{"formula": "C1b MnNiSb", "case": "under 10 GPa", "xc": "r2SCAN", "magnetic moment [μB per atom]": 1.33, "measured": "MnNiSb (cubic, F-43m) at ambient pressure: saturation moment per atom = 1.31 μB (low temperature)"}
{"formula": "Ru4SiGe", "sg": "P-6m2", "xc": "PBEsol", "magnetic moment [μB per atom]": 0.20}
{"formula": "Co₃Fe₄Ni", "sg": "Pmm2", "case": "-2% (010) biaxial strain", "xc": "PBEsol", "remark": "doubtful", "magnetic moment [μB per atom]": 0.86}
{"formula": "Al₂BaO₆Ru", "sg": "P2₁/m", "xc": "PBE", "magnetic moment [μB per atom]": 0.22}